AMSET without the carriers' screening of phonons (r2SCAN's bands fitted to HSE06's, with spin-orbit coupling) run on Ga₄CaO₇ (C2/c) finished: POP share of the total electron scattering rate at 900 K (pure crystal) = 99 %, best-to-worst-axis S²σ ratio at 900 K from AMSET, at the electron concentration that maximizes the best-axis S²σ = 1.0, n-type PF_max at 900 K (AMSET, best axis) = 2.0 μW/(cm K²), electrical conductivity at an electron concentration of 10¹⁹ cm⁻³ and 900 K (AMSET) = 11 S/cm, electron mobility at n = 10¹⁹ cm⁻³ and 900 K (AMSET) = 7 cm²/(V s)
AMSET without the carriers' screening of phonons (r2SCAN's bands fitted to HSE06's, with spin-orbit coupling) run on GaInZnO₄ (R3m) finished: POP share of the total electron scattering rate at 900 K (pure crystal) = 98 %, best-to-worst-axis S²σ ratio at 900 K from AMSET, at the electron concentration that maximizes the best-axis S²σ = 1.0, n-type PF_max at 900 K (AMSET, best axis) = 2.9 μW/(cm K²), electrical conductivity at an electron concentration of 10¹⁹ cm⁻³ and 900 K (AMSET) = 32 S/cm, electron mobility at n = 10¹⁹ cm⁻³ and 900 K (AMSET) = 20 cm²/(V s)
AMSET without the carriers' screening of phonons (r2SCAN's bands fitted to HSE06's, with spin-orbit coupling) run on Mg₂SeS (P-4m2) finished: POP share of the total electron scattering rate at 900 K (pure crystal) = 96 %, best-to-worst-axis S²σ ratio at 900 K from AMSET, at the electron concentration that maximizes the best-axis S²σ = 1.2, n-type PF_max at 900 K (AMSET, best axis) = 4.9 μW/(cm K²), electrical conductivity at an electron concentration of 10¹⁹ cm⁻³ and 900 K (AMSET) = 33 S/cm, electron mobility at n = 10¹⁹ cm⁻³ and 900 K (AMSET) = 21 cm²/(V s)
AMSET without the carriers' screening of phonons (r2SCAN's bands fitted to HSE06's, with spin-orbit coupling) run on Ag2Al2TeS3 (C2) finished: POP share of the total electron scattering rate at 900 K (pure crystal) = 95 %, best-to-worst-axis S²σ ratio at 900 K from AMSET, at the electron concentration that maximizes the best-axis S²σ = 1.1, n-type PF_max at 900 K (AMSET, best axis) = 5.8 μW/(cm K²), electrical conductivity at an electron concentration of 10¹⁹ cm⁻³ and 900 K (AMSET) = 60 S/cm, electron mobility at n = 10¹⁹ cm⁻³ and 900 K (AMSET) = 38 cm²/(V s)